Simulation summary

| crystal | space group | system | method | remark | result |
|---|---|---|---|---|---|
| RbAg₅Se₃ | P4/nbm | relaxed using the r2SCAN functional | HSE06 + Boltzmann transport with a constant relaxation time | the same calculation in r2SCAN missed its lab check on Hall coefficients for a constant mean free path; its Fermi surface is small, so slight doping could change this greatly; a component's sign depends on the scattering that is assumed; so anisotropic that a polycrystal's value can lie far from the mean | ordinary weak-field Hall coefficient at 295 K (negative if electron-like) (field along a) -8980 ×10⁻¹⁰ m³/C; ordinary weak-field Hall coefficient at 295 K (negative if electron-like) (field along c) -7590 ×10⁻¹⁰ m³/C; ordinary weak-field Hall coefficient at 295 K (negative if electron-like) (averaged over directions) -8520 ×10⁻¹⁰ m³/C |
| cubic rhenium(VI) oxide | - | relaxed using the r2SCAN functional | r²SCAN with spin–orbit coupling + Boltzmann transport with a constant relaxation time | the same calculation in r2SCAN missed its lab check on Hall coefficients for a constant mean free path | ordinary weak-field Hall coefficient at 295 K (negative if electron-like) -2.53 ×10⁻¹⁰ m³/C |
| Cs₂In₃ | I4/mmm | relaxed using the r2SCAN functional | PBEsol + Boltzmann transport with a constant mean free path | the same calculation in r2SCAN missed its lab check; its Fermi surface is small, so slight doping could change this greatly; it has a gap, or nearly one, in some functional, so may be no metal; the mean Hall coefficient's sign depends on the scattering that is assumed; may not be converged; so anisotropic that a polycrystal's value can lie far from the mean | ordinary weak-field Hall coefficient at 295 K (negative if electron-like) (field along a) 25.3 ×10⁻¹⁰ m³/C; ordinary weak-field Hall coefficient at 295 K (negative if electron-like) (field along c) -42.7 ×10⁻¹⁰ m³/C; ordinary weak-field Hall coefficient at 295 K (negative if electron-like) (averaged over directions) 2.63 ×10⁻¹⁰ m³/C |
| TaIrSi | Pnma | r²SCAN meta-GGA geometry, axes labelled c, a, b from longest to shortest | r²SCAN with spin–orbit coupling + Boltzmann transport with a constant relaxation time | the same calculation in r2SCAN missed its lab check on Hall coefficients for a constant mean free path; a component's sign depends on the scattering that is assumed | ordinary weak-field Hall coefficient at 295 K (negative if electron-like) (field along a) -9.06 ×10⁻¹⁰ m³/C; ordinary weak-field Hall coefficient at 295 K (negative if electron-like) (field along b) -4.22 ×10⁻¹⁰ m³/C; ordinary weak-field Hall coefficient at 295 K (negative if electron-like) (field along c) -33.1 ×10⁻¹⁰ m³/C; ordinary weak-field Hall coefficient at 295 K (negative if electron-like) (averaged over directions) -15.4 ×10⁻¹⁰ m³/C |
| α-ThSi2-type lanthanum digermanide | - | relaxed using the r2SCAN functional | r²SCAN + Boltzmann transport with a constant mean free path | this method missed its lab check | ordinary weak-field Hall coefficient at 295 K (negative if electron-like) (field along a) -3.02 ×10⁻¹⁰ m³/C; ordinary weak-field Hall coefficient at 295 K (negative if electron-like) (field along c) -11.9 ×10⁻¹⁰ m³/C; ordinary weak-field Hall coefficient at 295 K (negative if electron-like) (averaged over directions) -5.98 ×10⁻¹⁰ m³/C |
| LaRh2Si2 | I4/mmm | r2SCAN structure | r²SCAN + Boltzmann transport with a constant mean free path | this method missed its lab check; a component's sign depends on the scattering that is assumed; the bands' parts of the mean Hall coefficient nearly cancel, so unequal scattering could change even its sign | ordinary weak-field Hall coefficient at 295 K (negative if electron-like) (field along a) 2.98 ×10⁻¹⁰ m³/C; ordinary weak-field Hall coefficient at 295 K (negative if electron-like) (field along c) -4.42 ×10⁻¹⁰ m³/C; ordinary weak-field Hall coefficient at 295 K (negative if electron-like) (averaged over directions) 0.509 ×10⁻¹⁰ m³/C |
| RhGe4 | P3121 | r2SCAN structure | PBEsol + Boltzmann transport with a constant relaxation time | the same calculation in r2SCAN missed its lab check on Hall coefficients for a constant mean free path; so anisotropic that a polycrystal's value can lie far from the mean | ordinary weak-field Hall coefficient at 295 K (negative if electron-like) (field along a) 11.4 ×10⁻¹⁰ m³/C; ordinary weak-field Hall coefficient at 295 K (negative if electron-like) (field along c) 22.7 ×10⁻¹⁰ m³/C; ordinary weak-field Hall coefficient at 295 K (negative if electron-like) (averaged over directions) 15.1 ×10⁻¹⁰ m³/C |
| Li₂IrIn | F4̄3m | relaxed using the r2SCAN functional | r²SCAN with spin–orbit coupling + Boltzmann transport with a constant relaxation time | the same calculation in r2SCAN missed its lab check on Hall coefficients for a constant mean free path; the mean Hall coefficient's sign depends on the scattering that is assumed | ordinary weak-field Hall coefficient at 295 K (negative if electron-like) 0.389 ×10⁻¹⁰ m³/C |
| Zr3Cu4Ge2 | P-62m | r2SCAN structure | LAK + Boltzmann transport with a constant mean free path | the same calculation in r2SCAN missed its lab check | ordinary weak-field Hall coefficient at 295 K (negative if electron-like) (field along a) -9.95 ×10⁻¹⁰ m³/C; ordinary weak-field Hall coefficient at 295 K (negative if electron-like) (field along c) -5.59 ×10⁻¹⁰ m³/C; ordinary weak-field Hall coefficient at 295 K (negative if electron-like) (averaged over directions) -8.49 ×10⁻¹⁰ m³/C |
| Pd₇Se₂ | P2₁/c | r²SCAN meta-GGA geometry, axes labelled c, a, b from longest to shortest | HSE06 + Boltzmann transport with a constant relaxation time | the same calculation in r2SCAN missed its lab check on Hall coefficients for a constant mean free path; the mean Hall coefficient's sign depends on the scattering that is assumed | ordinary weak-field Hall coefficient at 295 K (negative if electron-like) (averaged over directions) 0.642 ×10⁻¹⁰ m³/C |
| BaTiSe3 | P63/mmc | r2SCAN structure | r²SCAN + Boltzmann transport with a constant mean free path | this method missed its lab check; without dispersion, so weakly bound layers or chains may lie too far apart; the bands' parts of the mean Hall coefficient nearly cancel, so unequal scattering could change even its sign; so anisotropic that a polycrystal's value can lie far from the mean | ordinary weak-field Hall coefficient at 295 K (negative if electron-like) (field along a) -45.1 ×10⁻¹⁰ m³/C; ordinary weak-field Hall coefficient at 295 K (negative if electron-like) (field along c) 118 ×10⁻¹⁰ m³/C; ordinary weak-field Hall coefficient at 295 K (negative if electron-like) (averaged over directions) 9.29 ×10⁻¹⁰ m³/C |
| alpha-elemental thallium | - | relaxed using the r2SCAN functional | r²SCAN with spin–orbit coupling + Boltzmann transport with a constant relaxation time | the same calculation in r2SCAN missed its lab check on Hall coefficients for a constant mean free path | ordinary weak-field Hall coefficient at 295 K (negative if electron-like) (field along a) -0.465 ×10⁻¹⁰ m³/C; ordinary weak-field Hall coefficient at 295 K (negative if electron-like) (field along c) 0.448 ×10⁻¹⁰ m³/C; ordinary weak-field Hall coefficient at 295 K (negative if electron-like) (averaged over directions) -0.161 ×10⁻¹⁰ m³/C |
| ScPdGa | Pnma | r2SCAN structure, axes b < a < c | HSE06 + Boltzmann transport with a constant mean free path | the same calculation in r2SCAN missed its lab check; a component's sign depends on the scattering that is assumed; so anisotropic that a polycrystal's value can lie far from the mean | ordinary weak-field Hall coefficient at 295 K (negative if electron-like) (field along a) 3.88 ×10⁻¹⁰ m³/C; ordinary weak-field Hall coefficient at 295 K (negative if electron-like) (field along b) -0.588 ×10⁻¹⁰ m³/C; ordinary weak-field Hall coefficient at 295 K (negative if electron-like) (field along c) -0.617 ×10⁻¹⁰ m³/C; ordinary weak-field Hall coefficient at 295 K (negative if electron-like) (averaged over directions) 0.892 ×10⁻¹⁰ m³/C |
| BaAg | Pnma | structure optimized with r2SCAN, axes chosen so that a > c > b | LAK + Boltzmann transport with a constant mean free path | the same calculation in r2SCAN missed its lab check; the mean Hall coefficient's sign depends on the scattering that is assumed | ordinary weak-field Hall coefficient at 295 K (negative if electron-like) (field along a) -1.20 ×10⁻¹⁰ m³/C; ordinary weak-field Hall coefficient at 295 K (negative if electron-like) (field along b) -7.55 ×10⁻¹⁰ m³/C; ordinary weak-field Hall coefficient at 295 K (negative if electron-like) (field along c) -1.33 ×10⁻¹⁰ m³/C; ordinary weak-field Hall coefficient at 295 K (negative if electron-like) (averaged over directions) -3.36 ×10⁻¹⁰ m³/C |
| LaAuSb₂ | P4/nmm | relaxed using the r2SCAN functional | PBEsol + Boltzmann transport with a constant relaxation time | the same calculation in r2SCAN missed its lab check on Hall coefficients for a constant mean free path; without dispersion, so weakly bound layers or chains may lie too far apart; the mean Hall coefficient's sign depends on the scattering that is assumed; so anisotropic that a polycrystal's value can lie far from the mean | ordinary weak-field Hall coefficient at 295 K (negative if electron-like) (field along a) -11.2 ×10⁻¹⁰ m³/C; ordinary weak-field Hall coefficient at 295 K (negative if electron-like) (field along c) 0.506 ×10⁻¹⁰ m³/C; ordinary weak-field Hall coefficient at 295 K (negative if electron-like) (averaged over directions) -7.27 ×10⁻¹⁰ m³/C |
| Nb₂Se | C2/m | structure optimized with r2SCAN, axes chosen so that a > c > b | PBEsol + Boltzmann transport with a constant mean free path | the same calculation in r2SCAN missed its lab check | ordinary weak-field Hall coefficient at 295 K (negative if electron-like) (averaged over directions) -6.11 ×10⁻¹⁰ m³/C |